According to r2SCAN+rVV10, the reaction Ru(EtCp)(dmpd) → C14H19Ru* + H* (by C-H scission; Ru(EtCp)(dmpd) = (2,4-dimethylpentadienyl)(ethylcyclopentadienyl)ruthenium) at a full inhibitor layer of ethanol (bound by EtOH → C2H5O* + ½ H2; 5.7 per nm²) on clean Ru(0001) (1.57 nm² supercell) (remark: an unconfirmed saddle; the inhibitors move aside, over an unknown barrier) has a net Bader charge of the reacting Ru atom at the TS of 0.09 e, a net Bader charge of the reacting C atom at the TS of -0.15 e and a net Bader charge of the reacting H atom at the TS of -0.07 e.